- I adsorbed on clean Pt(111), coverage 5.0 nm⁻², surface area of 0.80 nm² per cell: rev-vdW-DF2//r²SCAN+rVV10 (remark: r2SCAN+rVV10 missed its lab check on level shifts; r2SCAN+rVV10's magnetism here may be an artefact) work function 4.49 eV, work function change relative to the unmodified surface -1.44 eV
- titanium nitride (space group Fm-3m), freestanding [110]-oriented nanowire, 0.75 nm in diameter,, Ti7N7 per period, 14 atoms in total: DFT (r2SCAN) (remark: this method missed its lab check on elements' work functions; magnetic here, unlike the bulk, perhaps spuriously) work function 3.89 eV
- pseudomorphic Ti on Pd(110), 2 monolayers: r²SCAN+rVV10 (remark: the slab's magnetism may be an artefact; a stack has a lower form in a 2×2 cell) work function 3.83 eV, shortest interfacial bond length to substrate Pd 2.59 Å, Bader partial charge per atom in the first layer 0.81 e, layer-resolved Hirshfeld spin moment per atom of the top layer, absolute value 1.63 μ_B, top-layer d-band center, εd − EF 1.18 eV
- Co (space group Fm-3m), free-standing 0.49 nm thick (110) film, 4 atomic layers: DFT (PBEsol) (remark: this method missed its lab check on elements' work functions) work function 4.49 eV
- initially bare CoSi2(111), ending in a Si-Co-Si trilayer, after adsorbing 0.9 H per nm², surface area of 1.10 nm² per cell: rev-vdW-DF2//r²SCAN+rVV10 work function 5.24 eV, work function change relative to the unmodified surface -0.06 eV
- Me-amd-covered Rh(111), 1.57 nm² cell, Me-amd: N,N'-dimethylacetamidinate: rev-vdW-DF2 (remark: a forced packing, past saturation) surface work function at 4.5 adsorbates/nm² 2.83 eV, q_Bader per adsorbate (average, 4.5 nm⁻²) -0.39 e
- coherent epitaxial Hf layer on the clean TiN(111) surface with Ti as the outermost substrate layer, 1 ML film: r²SCAN+rVV10 (remark: the slab's magnetism may be an artefact) work function 4.56 eV, shortest interfacial bond length to substrate Ti 3.03 Å, Bader partial charge per atom in the first layer -0.33 e, layer-resolved Hirshfeld spin moment per atom of the top layer, absolute value 0.35 μ_B, top-layer d-band center, εd − EF 1.79 eV
- copper (space group Fm-3m), unsupported 5.06-nm-thick nanosheet with (110) faces, made, 40 ML thick: PBEsol on rescaled r²SCAN geometries (remark: this method missed its lab check on elements' work functions) work function 4.48 eV
- cobalt aluminide (space group Pm-3m), unsupported 1.8-nm-thick nanosheet with (110) faces, made, 9 ML thick: DFT (PBEsol) (remark: this method missed its lab check on elements' work functions) work function 4.95 eV
- atomic I adlayer on Al-terminated RuAl(100), in-plane cell area 1.07 nm²: rev-vdW-DF2 surface work function at 6.5 adsorbates/nm² 5.18 eV, q_Bader per adsorbate (average, 6.5 nm⁻²) -0.67 e, surface work function at 7.4 adsorbates/nm² 5.35 eV, q_Bader per adsorbate (average, 7.4 nm⁻²) -0.65 e, surface work function at 8.4 adsorbates/nm² 5.26 eV, q_Bader per adsorbate (average, 8.4 nm⁻²) -0.58 e
- an adlayer of CH3O on Al-terminated γ-TiAl(110), 1.37 nm² cell: rev-vdW-DF2 (remark: the surface itself rearranges; at best metastable in rev-vdW-DF2; may be far too high, as forms that rebuild the surface were set aside) surface work function at 11.7 adsorbates/nm² 2.47 eV, surface work function at 13.1 adsorbates/nm² 2.58 eV, q_Bader per adsorbate (average, 13.1 nm⁻²) -0.88 e
- adlayer of NH3 on the Si termination of NiSi2(111), in-plane cell area 1.15 nm²: rev-vdW-DF2 surface work function at 0.9 adsorbates/nm² 3.77 eV, q_Bader per adsorbate (average, 0.9 nm⁻²) 0.02 e, surface work function at 3.5 adsorbates/nm² 2.20 eV, q_Bader per adsorbate (average, 3.5 nm⁻²) -0.06 e, surface work function at 4.3 adsorbates/nm² 2.13 eV, q_Bader per adsorbate (average, 4.3 nm⁻²) -0.10 e
- adsorbed CO on the Al/Ni-terminated (110) surface of NiAl, in-plane cell area 0.94 nm²: rev-vdW-DF2 surface work function at 8.5 adsorbates/nm² 5.56 eV, q_Bader per adsorbate (average, 8.5 nm⁻²) -0.25 e, surface work function at 9.6 adsorbates/nm² 5.57 eV, q_Bader per adsorbate (average, 9.6 nm⁻²) -0.28 e, surface work function at 10.7 adsorbates/nm² 5.58 eV, q_Bader per adsorbate (average, 10.7 nm⁻²) -0.30 e
- NO-covered Mo/N-terminated β-Mo2N(001) surface, in-plane cell area 1.08 nm²: rev-vdW-DF2 surface work function at 0.9 adsorbates/nm² 4.42 eV, q_Bader per adsorbate (average, 0.9 nm⁻²) -1.28 e, surface work function at 1.9 adsorbates/nm² 4.71 eV, q_Bader per adsorbate (average, 1.9 nm⁻²) -1.26 e, surface work function at 2.8 adsorbates/nm² 4.99 eV, q_Bader per adsorbate (average, 2.8 nm⁻²) -1.24 e
- nickel monosilicide (space group Pnma), unsupported 1.17-nm-thick nanosheet with (010) faces, made, 7 atomic layers thick, top surface covered by an ordered oxygen overlayer at 3.5 atoms nm⁻²: DFT (r2SCAN) (remark: this method missed its lab check on elements' work functions) work function Φ averaged over both faces 4.93 eV
- pseudomorphic Ir film on Zr(0001), 2 monolayers: r²SCAN+rVV10 (remark: the slab's magnetism may be an artefact) work function 5.02 eV, shortest interfacial bond length to substrate Zr 2.67 Å, layer-resolved Hirshfeld spin moment per atom of the top layer, absolute value 1.47 μ_B, top-layer d-band center, εd − EF -1.63 eV